Computed values

indium gallium zinc oxide (space group P2/m, monoclinic), iridium at the gallium position, with its cations ordered, net spin 1 μB at charge +1 and 2 μB at charge 0
functional: HISS
remark: such values missed their lab check
Franck–Condon relaxation energy in charge state +1 after a vertical transition from charge state 0: 1.29 eV
HR factor, q = +1, starting at the q = 0 geometry: 27
ħω_eff, charge state q = +1, along the +1/0 configuration coordinate: 45 meV
Franck–Condon relaxation energy in charge state 0 after a vertical transition from charge state +1: 1.31 eV
HR factor, q = 0, starting at the q = +1 geometry: 31
ħω_eff, charge state q = 0, along the +1/0 configuration coordinate: 39 meV